Computed values

Formula  Space group  Theory  Remark  Energy of mixing from Si4CGe3 and Sn4CGe3 in the Amm2 structure [meV/atom]
C1 Ge3 Si1 Sn3  No. 38  DFT (r2SCAN)  doubtful: the cell and its end members may not have kept one structure  23.80